Simulation summary

Within HSE06 on r2SCAN geometries, an O atom (of a hydroxyl; neighbours Ga at 1.88 Å (which has 4 O), In at 2.14 Å (5 O); H at 1.002 Å; 1.0 Å from the defect) at interstitial H (charge -1; as a hydroxyl; nearest metals Ga at 2.4 Å, Zn at 2.7 Å, In at 2.7 Å, In at 2.9 Å and Ga at 2.9 Å) in low-density non-crystalline InGaZnO₄ (mass density 4.75 g/cm³) (remark: such values missed their lab check; a learned potential made the glass; it may ionize in a larger cell; metals trap two of the electrons, and in HSE06 such forms are almost never as stable as charge +1) is found to have a ¹⁷O quadrupole coupling C_Q (eQV_zz/h) of 6.72 MHz and an asymmetry ηQ of the quadrupole coupling tensor of 0.28.